rhombohedral Al2 Ca1 O6 Zr1 (R3) by PBEsol => hole effective mass (harmonic mean over directions) 1.794 mₑ, Voigt–Reuss–Hill shear modulus 96.06 GPa, E<sub>Hill</sub> 241.6 GPa, stiffness matrix element C11 359.7 GPa, stiffness matrix element C12 159.0 GPa
orthorhombic ordered BaSi<sub>0.5</sub>Ge<sub>0.5</sub> (Amm2) by LDA (remark: doubtful) => Fermi velocity averaged over the Fermi surface 2.965 10⁵ m/s
hexagonal Hf2 N2 Se1 (P6<sub>3</sub>/mmc) by r2SCAN => lowest optical-branch frequency at the BZ center (negative for an imaginary mode) 52.00 cm-1, average lattice thermal conductivity at 300 K 17.41 W/m·K, lattice thermal conductivity κ<sub>⊥</sub> (normal to c) at 300 K 21.52 W/m·K, phonon thermal conductivity along the c-axis at 300 K 9.210 W/m·K, average κ<sub>L</sub> at 300 K (isotopically pure) 19.18 W/m·K
Tl3AsO4 (P63) by PBEsol (remark: without LO-TO splitting) => highest-frequency Γ mode without LO–TO splitting 772 cm-1